First-principles data

| compound | symmetry | case | functional | remark | diffusion activation energy Q of Mo in the c direction at 300 °C (net atomic transport, not tracer) [eV] | log₁₀ of the c-axis Mo diffusivity for net mass transport (not the tracer diffusivity) in cm²/s at 100 °C | log₁₀ of the c-axis Mo diffusivity for net mass transport (not the tracer diffusivity) in cm²/s at 300 °C | log₁₀ of the c-axis Mo diffusivity for net mass transport (not the tracer diffusivity) in cm²/s at 400 °C |
|---|---|---|---|---|---|---|---|---|
| Al₅Mo | R3̄c | 0.2 at% Al above stoichiometry | PBEsol + transition-state theory with r2SCAN vibrations | the same calculation in r2SCAN missed its lab check on diffusion in compounds; a lower path may exist | 4.64 | -64.8 | -43.0 | -36.9 |